Computed values

Crystal  Symmetry  Case  Theory  Remark  Substitution energy [eV]
Br2 Zn1  I-42d  Zn-site Ga (GaZn), 1 out of 10  PBEsol+D3(BJ)  doubtful: it includes the strain energy of another functional's geometry  1.10
Cd3 Se2 Te2 Zn1  Pm  Cd-site Al (AlCd) (site 2 of 3), 1 out of 12  HSE06  -  1.12
ordered Cd0.5Hg0.5Te  Pm  Hg-site Ga (GaHg) (site 1 of 3), 1 out of 6  HSE06  -  0.50
Ge3 Ni2 Zr1  I4/mmm  Ge-site Sn (SnGe) (7-fold site), 1 out of 12  LDA  doubtful: it includes the strain energy of another functional's geometry  0.68
ZrPt2Ag  I4/mmm  Ga substituting for Pt, 1 in 16  HSE06  -  1.29
Hg2 S3 Se2 Zn3  R3m  Se-site Br (BrSe) (site 1 of 2), 1 out of 8  BEEF-vdW  doubtful: it includes the strain energy of another functional's geometry  -0.07
Au1 Sb4 Te7  P-3m1  Sb-site Sn (SnSb) (site 2 of 2), 1 out of 12  optB88-vdW  doubtful: it includes the strain energy of another functional's geometry  -0.24
Pd2AuBi  Fm-3m  Pb substituting for Bi, 1 in 8  vdW-DF3-opt1  doubtful: it includes the strain energy of another functional's geometry  -0.18
S4 Ti5  I4/m  S-site N (NS), 1 out of 12  PBEsol  -  1.05
CaGa4O7  C2/c  Mo substituting for Ga (site 2 of 2), 1 in 16  PBEsol  doubtful  3.25
TmNi4Au  F-43m  Li substituting for Au, 1 in 4  PBEsol  doubtful: the cells may be in different spin or electronic states, so their differences needn't come from the stated change  0.18
B3 Ti2  C2/c  B-site Al (AlB) (site 3 of 3), 1 out of 30  PBEsol  -  3.37
Mg2AgInTe4  I-42m  Ga substituting for In, 1 in 4  PET-OMat-S (machine-learned potential)  -  0.09
In2 N1 P1  Cm  P-site O (OP) (site 3 of 3), 1 out of 9  MACE-MPA-0 (machine-learned potential)  -  -2.14
K1 Nb1 O3  Pm  K-site La (LaK), 1 out of 6  HSE06  doubtful: it includes the strain energy of another functional's geometry  -3.06
Mo2GaC MAX phase  P63/mmc  Ru substituting for Mo, 1 in 16  optB88-vdW  doubtful: it includes the strain energy of another functional's geometry  0.81
In1 Nb2  I4/mmm  Nb-site Cr (CrNb), 1 out of 18  PBEsol  -  0.61
O3 Pb1 Zr1  Imma  Pb-site Au (AuPb), 1 out of 8  r²SCAN+rVV10  -  4.60
Sb2AsSe2  C2/m  Bi substituting for Sb (3-fold site), 1 in 12  LDA  doubtful: it includes the strain energy of another functional's geometry  -0.08
ScCu2Si  Cmcm  Sn substituting for Si, 1 in 8  r2SCAN  -  0.90
InSnBr3  R3c  Pb substituting for In, 1 in 6  r2SCAN  doubtful: it includes the strain energy of another functional's geometry  1.16
SrHfCu4Al2  P-6m2  Au substituting for Cu (7-fold site), 1 in 16  r²SCAN-L  doubtful: it includes the strain energy of another functional's geometry  -0.66
Ga2 In1  Fd-3m  Ga-site Sn (SnGa), 1 out of 16  SevenNet-l3i5 (machine-learned potential)  -  0.01
InNbO4  P2/c  Bi substituting for In, 1 in 4  r2SCAN  -  1.69